formula & space group & method & result \\
\hline
Hf2VSSe5 & P3m1, no. 156 & r2SCAN+D3(BJ) & average DOS within approximately ±0.2 eV of the Fermi level 0.255 states/eV per atom; spin polarization near the Fermi level 69.32 %; largest single-site spin moment (m_max) 1.471 Bohr magnetons \\
Cd4IrAuIn2 & P-6m2, no. 187 & DFT (LDA) & average DOS within approximately ±0.2 eV of the Fermi level 0.250 states/eV per atom \\